| Formula | Space group | System | Functional | Remark | Result |
|---|---|---|---|---|---|
| Pt1 Sn1 Sr1 | P2_13 | - | DFT-r2SCAN | - | cell length a 6.992 Å; density ρ 7.802 g/cc; mean NN distance 2.811 Å |
| Cd3Hg2Se2Te3 | Cm | +0.8% biaxial strain in the (001) plane | DFT-r2SCAN | - | longest Cd–neighbour distance in the first coordination sphere 2.832 Å; εzz (z normal to the (001) plane) -0.660 % |
| Ba3 Ge2 O8 Sr1 | Amm2 | +1.5% [100]/[010] shear strain | rigid-ion Morse (force field) | - | strain energy per atom 0.353 meV/atom; shearing stress 0.532 GPa |
| ordered CuS0.5Te0.5 | I-42d | - | DFT-r2SCAN | - | ΔEf -0.18 eV per atom |
| Ge1 Mg2 O6 Zr1 | R3 | - | DFT-PBEsol | - | total (electronic + ionic) dielectric constant 16.9 |
| Co2 Hf3 Ru1 | P-3m1 | - | PET-OMat-S (machine-learned potential) | - | V/N 16.3 Å3/atom |
| Mg3 Ti5 | Cmmm | - | DFT (LDA) | - | V/N 17.3 Å3/atom |
| Hf1 S8 Sn2 Zr1 | C2/m | biaxially strained by +2.4% in the (001) plane | DFT-PBEsol | doubtful: the gap is so narrow that the bands may be crossed or inverted | computed Eg (direct) 0.098 eV |